Q: What does r2SCAN+D3(BJ) give for triclinic C16H12N8Se2 (P-1)?
A: The cell volume per atom is 10.5 Å³ per atom.

Q: What does r2SCAN+rVV10 give for trigonal Sn4NbS8Se2 (P3m1) (shear strain of +3% between the [11-20] and [0001] directions)?
A: The computed energy gap is 0.00 eV.